Within DFT-PBEsol, Zn3HgS2Se2 in Pmm2 is found to have a shear sound speed (polycrystalline) of 2.106 km s⁻¹ and a θD from the mean sound velocity of 250.2 K.
Sb2Se2Te in R3m was studied in HSE06+D3, where its calculated min. direct gap equals 0.648 eV.
Within r²SCAN-L, PtFeHfSi2 in I-4m2 (at the lattice parameters of HfFeNiSi2) is found to have a N(E) within ~0.2 eV of EF of 0.388 states/eV per atom.
Within DFT (LDA), C2H6N10O2 in P-1 (+2% biaxial strain in the (001) plane, other dimensions held) is found to have a calculated bandgap of 3.39 eV.
Co2NpGe2 in I4/mmm was studied in DFT (r2SCAN) (remark: doubtful: the cell isn't fully relaxed), where its formation energy per atom equals -0.39 eV per atom.
VNbIr2O8 in Pmmm was studied in DFT (LDA), where its formation energy per atom equals -2.08 eV per atom.
Hf3Te4 in C2/m (under 4.5 GPa) was studied in mBEEF, where its N(E) within ~0.2 eV of EF equals 0.415 states/eV per atom.
Within PET-OMAD-S+D3(BJ) (machine-learned potential), Be2Zn3Se3Te2 in Cm is found to have a VRH shear modulus G of 32.27 GPa, a polycrystalline Young's modulus (Hill) of 83.09 GPa, a ν_VRH of 0.287, a longitudinal acoustic velocity (polycrystalline average) of 4.436 km s⁻¹, a shear sound speed (polycrystalline) of 2.423 km s⁻¹ and a θD from the mean sound velocity of 290.0 K.
Within PET-OMat-S (machine-learned potential), W5Ti2 in C2/m is found to have a formation energy per atom of -0.05 eV per atom.
BaLuP2O8 in P-3m1 was studied in PBEsol+SOC, where its N(E) within ~0.4 eV of EF equals 0.780 states/eV per atom.
Within PET-OMat-S (machine-learned potential), Mn5Ca5O13 in P4/m (remark: not the ground state) is found to have an atomic volume of 11.9 Å³/atom.
Cu3Pt6WMo2 in Cmmm (+1% (001) biaxial strain) was studied in DFT (r2SCAN), where its atomic volume equals 14.4 Å³/atom.